1. RbNa2BaH5 (Amm2): the learned potential PET-MAD, at its own relaxed structure and not DFT's volume in a learned potential, at its own relaxed structure 17.86 Å³ per atom, formation energy in a learned potential, at its own relaxed structures -0.378 eV per atom, energy above rivals in a learned potential, at its own relaxed structures 26 meV per atom